Calculations on one impact of a neutral 25 eV He atom on clean (100)-oriented tungsten surface (0 K slab, normal-incidence trajectory whose line lies 0.55 Å from one W at the top and 1.49 Å from another W 1.5 Å under the top) with RPBE molecular dynamics (remark: not checked against measurements; the slab relaxed to another structure in this functional; one trajectory, not a mean) yield a kinetic energy of the scattered He of 22.19 eV and a fraction of incident energy retained by the reflected He of 88.8 %.